Computed values

OH-terminated α-Al2O3(0001) with 15.3 bridging OH nm⁻², band of the bend of OH bonded to two Al (mixed with the rock of CH3 bonded to Si; the 2nd highest in wavenumber of 3 such; 2 modes per cell) at the reacting site after the step O-H* + SiMe3Cl → O-SiMe3* + HCl, simulation cell of 1.4 nm² | HSE06-D3(BJ) (remark: not checked against measurements; the product may have lower forms) | IR band intensity per simulation cell (electric field along the surface normal) 23 km/mol
otherwise H-covered Si(110), band of the umbrella of SiH3 bonded to Si (one mode per cell) at the reacting site after the step Si2H6(g) → Si2H5* + H* (at two bonded surface atoms (bare Si and bare Si)), 1.3 nm² cell | r2SCAN+rVV10 (remark: not checked against measurements; this method's intensities are noisy on Si and Ge, and weak ones by twofold or more; the product may have lower forms) | IR band intensity per simulation cell (electric field along the surface normal) 27 km/mol